Simulation summary

RPBE//rev-vdW-DF2 gives BH adsorbed on Mo(110) precovered with 10.7 F per nm² (1.12 nm² cell) (remark: the same calculation in rev-vdW-DF2 missed its lab check on clean surfaces; the layer rearranges into a higher form than its reference, and a lower one may exist; the layer has a lower arrangement that the search missed) a ΔE$_{f}$ [BH$_{3}$(g)/H$_{2}$(g) reference] of -1.08 eV and an E$_{ads}$ − E$_{ads}$(clean surface), positive if weaker of 0.27 eV.

PBEsol predicts that polar orthorhombic (Pca21) HfO2 with Ca on 3.12% of the cation sites and compensating vacancies on 1.56% of the O sites ((111) film at 0% biaxial strain, one quasi-random Hf31CaO63 cell, uniform polarization reversal with oxygen crossing the cation planes, through Pbcm) (remark: not checked against measurements) has an activation barrier for ferroelectric switching of 166.6 meV per formula unit, a ΔE(reversed − initial), same dopant site occupancy of -0.1 meV per formula unit and a half the switched polarization along c of 66.3 μC/cm².

scalar-relativistic r2SCAN gives an isolated pair of neutral S and Te atoms (lowest electronic state found, the interaction energy over the bare nuclei's repulsion) (remark: not checked against measurements) an interatomic screening function at 0.7 Å separation of 0.0317, an interatomic screening function at 0.8 Å separation of 0.0223, an interatomic screening function at 0.9 Å separation of 0.0161, an interatomic screening function at 1 Å separation of 0.0119, an interatomic screening function at 1.1 Å separation of 0.00889 and an interatomic screening function at 1.2 Å separation of 0.00653.

ωB97X-D3(BJ) gives the reactant complex of the gas-phase reaction Ru(EtCp)(dmpd) + Si(OH)4 → Ru(OSi(OH)3)(EtCp) + Hdmpd (singlet; second reactant: a molecular model of a silanol, in a model with no Si-H; surface modeled: silica; Hdmpd: 2,4-dimethyl-1,3-pentadiene, dmpd: 2,4-dimethylpentadienyl) a S − S(separated reactants) at 298 K and 1 bar of -177.9 J/(mol K) and a Hirshfeld charge of the first reactant fragment of 0.07 e.